formula; symmetry; theory; crystal density [g cm⁻³]; energy relative to competing phases [meV/atom]; E_coh per atom [eV atom⁻¹]; N(E_F) [per eV per atom]; experimental value
Mg; Pm-3n; r2SCAN+rVV10; 1.78; 54; 1.77; 0.29; "Mg (HCP, P63/mmc): density = 1.74 g/cm³ (298 K); Mg (P63/mmc): cohesive energy = 1.53 eV per atom (sublimation energy)"